| crystal | space group | method | result |
|---|---|---|---|
| K3Ca2RuO6 | C2/m, #12 | r2SCAN | G 49 GPa; Young's modulus E 124 GPa |
| RuSb16Si16Te47 | P1, #1 | HSE06 | calculated energy gap 0.0 eV |